Ga2SeTe2 (Cm) was studied in GGA-PBEsol, where its volume per atom equals 28.9 Å3/atom.

The (010) facet of GdSn₂ (Cmcm, no. 63) (8.1 Å thick layer) was studied in PBEsol+U+SOC, where its work function equals 4.10 eV.